DFT results

crystal	symmetry	system	method	E_vac − EF [eV]
ordered Ta0.2Nb0.8Mn	No. 123	(101) surface, film thickness 8.9 Å	r2SCAN+SOC	3.8